[HSE06-D3//r2SCAN+rVV10] benzotriazole adsorbed on amorphous SiO2 with 4.1 Si-CH3 per nm², molecular adsorption, coverage 0.69 nm⁻² (remark: not checked against measurements; one small patch, and a learned potential made the glass): adsorption energy (negative if bound) = -0.94 eV